Calculated properties

When an N atom (in C6H20HfN3O3Zr; bonded to 2 C and Zr; one of 3 alike) of the adsorbed product of the step Hf-O-H* + Zr(NMe2)4 → Hf-O-Zr(NMe2)3* + HNMe2 (earlier: HfCl4 binds at O-H and loses Cl as HCl, then H2O replaces the grafted group's Cl with OH, releasing HCl (three times)) on SiO$_{2}$(101) (α-cristobalite, single SiOH: 4.9 nm⁻²) (coverage 0.61 per nm²) is calculated with r2SCAN on r2SCAN+rVV10 geometries (remark: the product may have lower forms), the N Bader charge (ground state) is -1.31 e, the QTAIM charge of N in the presence of the core hole, including the hole's charge is -1.20 e, the extra electrons in the adsorbate's Bader volumes with the core hole relative to the ground state (overestimate of charge transfer) is 0.09 and the CLS_max − CLS_min for N 1s over like atoms (initial state) is 0.20 eV. When an N atom (in C3H2CoNO4; bonded to H, O and Co, and to Ru of the surface) of reacted Co(CO)3(NO) (turned into C3HCoNO4 (with H from the slab, on H and Ru)) on Ru(0001) surface with a monolayer of hydrogen adsorbed at fcc hollow sites (coverage 0.99 per nm²) is calculated with r2SCAN on r2SCAN+rVV10 geometries (remark: other products may be lower), the N Bader charge (ground state) is -0.54 e, the QTAIM charge of N in the presence of the core hole, including the hole's charge is -0.72 e and the extra electrons in the adsorbate's Bader volumes with the core hole relative to the ground state (overestimate of charge transfer) is 0.81. We ran r2SCAN on r2SCAN+rVV10 geometries on an N atom (in C8H25HfN4; bonded to 2 C and Hf, and to Hf of the surface) of reacted Hf(NMe2)4 (turned into C8H25HfN4 (with H from the slab, on Hf and O)) on hydroxylated monoclinic HfO$_{2}$ (001) facet with 7.6 μ-OH groups per nm² (coverage 0.95 per nm²) (remark: other products may be lower) and found that its N Bader charge (ground state) is -1.31 e, its QTAIM charge of N in the presence of the core hole, including the hole's charge is -1.21 e and its extra electrons in the adsorbate's Bader volumes with the core hole relative to the ground state (overestimate of charge transfer) is 0.19. We ran r2SCAN on r2SCAN+rVV10 geometries on an N atom (in H9NSi3; bonded to 3 Si, and to Ti of the surface) of reacted trisilylamine (rearranged) on clean (100) surface of TiN (coverage 0.86 per nm²) (remark: other products may be lower) and found that its N Bader charge (ground state) is -2.24 e, its QTAIM charge of N in the presence of the core hole, including the hole's charge is -1.73 e and its extra electrons in the adsorbate's Bader volumes with the core hole relative to the ground state (overestimate of charge transfer) is 0.50. We ran r²SCAN on the point defect C$_{Si}$ in β-trisilicon tetranitride (charge 0, atom: N with 3 Si at 1.72 to 1.73 Å, 3.2 Å from the defect) and found that its net Bader charge on N in the ground state is -2.31 e and its change in N Bader charge relative to the perfect crystal is 0.00 e. When N on Si's site at the triple Shockley stacking fault (5,3) on (0001) in SiC [P63mc] (4H polytype, Zhdanov numbers counted towards the Si face, charge +1) is calculated with r2SCAN (VASP), the Bader charge of N at the site nearest the fault plane is -0.6 e, the minimum N–C separation for the site nearest the fault plane is 1.684 Å, the distance of the N atom from its nominal position when occupying the site nearest the fault plane is 0.00 Å, the net atomic charge of N from Bader analysis, far from the fault is -0.6 e, the shortest N–C bond length far from the fault is 1.679 Å and the N off-site displacement (far from the fault plane) is 0.00 Å. We ran r2SCAN on r2SCAN+rVV10 geometries on an N atom (bonded to 2 H and Si) of gaseous aminotrimethylsilane (SiMe3(NH2)) (isolated molecule) and found that its N Bader charge (ground state) is -1.60 e and its QTAIM charge of N in the presence of the core hole, including the hole's charge is -1.40 e. When Ta on Al's site in wurtzite AlN [P63mc] (charge +2) is calculated with r²SCAN, the mean QTAIM charge q(N) of 3 atoms 1.9 Å from the centre of the defect is -2.06 e, the Bader atomic charge at a single N site (distance to defect centre: 2.0 Å) is -2.06 e, the Bader atomic charge at a single N site (distance to defect centre: 2.9 Å) is -2.39 e, the mean QTAIM charge q(Al) of 3 atoms 3.1 Å from the centre of the defect is 2.40 e and the mean QTAIM charge q(Al) of 7 atoms 3.2 Å from the centre of the defect is 2.40 e.